Simulation summary

PET-MAD-S 1.6 (machine-learned potential) gives GaPdMg<sub>5</sub> [P4/mmm] a C<sub>44</sub> of 35.79 GPa, a ν<sub>VRH</sub> of 0.269, a longitudinal sound velocity v<sub>l</sub> (polycrystalline) of 4.906 km/s, a transverse acoustic velocity v<sub>T</sub> in polycrystalline form of 2.758 km/s and an elastic Debye temperature θ<sub>D</sub> of 337.1 K.
PET-OMat-S+D3(BJ) (machine-learned potential) predicts that CdSr<sub>2</sub>I<sub>6</sub> [P-31m] has a C<sub>44</sub> of 4.28 GPa, a highest Gamma-point phonon wavenumber of the calculated cell of 140.2 cm^-1 and a ν<sub>VRH</sub> of 0.291.